Simulation summary

the aqueous cleavage of the Si-O bond of SiF-O at a corner of the cube Si8O12, whose other corners bear H (a cluster model of SiO2) by OH⁻, 3 further explicit waters, etchant at 1 mol/L, associative path / B3LYP-D4/C-PCM (remark: this method missed its lab check) / free energy difference at 25 °C between the two points that fix the ωB97M-V barrier (upper minus lower) 47.9 kJ mol⁻¹
the aqueous cleavage of the Si-Si bond of SiH2(NH2)-SiH3 (a cluster model of silicon-rich nitride) by OH⁻, 3 further explicit waters, etchant at 1 mol/L, associative path / B3LYP-D4/C-PCM (remark: this method missed its lab check) / free energy difference at 25 °C between the two points that fix the ωB97M-V barrier (upper minus lower) 39.5 kJ mol⁻¹
the aqueous oxidation of the Si-Ge bond of SiH(GeH3)(OH)-GeH3 (a cluster model of SiGe) by H2O2 with NH3, 3 further explicit waters, etchant at 1 mol/L, its parts already together, multistep oxidation / B3LYP-D4/C-PCM (remark: this method missed its lab check; ωB97M-V's barriers for Ge and SiGe are far above those from measured etch rates) / free energy difference at 25 °C between the two points that fix the ωB97M-V barrier (upper minus lower) 44.1 kJ mol⁻¹
NH₃-assisted aqueous hydrolysis of the Si-Si bond of SiH₂-Si on a cage edge, in a ten-atom silicon cluster model capped with H mimicking a (100) face, explicit solvation by 3 extra waters, 1 molar etchant, direct channel, not via an adduct / B3LYP-D4/C-PCM (remark: this method missed its lab check) / free energy difference at 25 °C between the two points that fix the ωB97M-V barrier (upper minus lower) 95.3 kJ mol⁻¹
cleavage of the W–O bond by HF in water for the WO₂(OH)-OWO₂OH cluster model of WO₃, 2 additional explicit water molecules, 1 M etchant, pathway in which the metal first binds the incoming group / B3LYP-D4/C-PCM (remark: this method missed its lab check; a lower path may exist; rough, as its top isn't a saddle; the metal has fewer neighbors than in many solids, so may react far more easily than its film; the metal may hold too few waters; ωB97M-V's barriers on metals are below measured ones; forms with a further bridge, which can be much lower, were left out) / free energy difference at 25 °C between the two points that fix the ωB97M-V barrier (upper minus lower) 54.7 kJ mol⁻¹
Ge-O bond breaking by HF₂⁻(aq) in SiGe modeled as a Ge(SiH₃)₃-OH cluster, extra explicit waters: 3, etchant: 1 M, mechanism: associative / B3LYP-D4/C-PCM (remark: this method missed its lab check) / free energy difference at 25 °C between the two points that fix the ωB97M-V barrier (upper minus lower) 48.1 kJ mol⁻¹
H₃PO₄-assisted aqueous Si–N bond hydrolysis at Si(NH₂)₂-NH in the cyclic silicon nitride cluster model Si(NH₂)₂NH(SiH₂NH), extra explicit waters: 3, etchant: 1 M, mechanism: associative / B3LYP-D4/C-PCM (remark: this method missed its lab check; ωB97M-V's Si-N barriers are far below those from measured etch rates) / free energy difference at 25 °C between the two points that fix the ωB97M-V barrier (upper minus lower) 15.4 kJ mol⁻¹
oxidation of the Si-Si bond in the silicon cluster model Si(OH)₃-Si(SiH₃)₃ by H₂O₂ in aqueous solution, 3 more waters included explicitly, 1 mol dm⁻³ etchant, oxidation proceeds stepwise / B3LYP-D4/C-PCM (remark: this method missed its lab check) / free energy difference at 25 °C between the two points that fix the ωB97M-V barrier (upper minus lower) 86.1 kJ mol⁻¹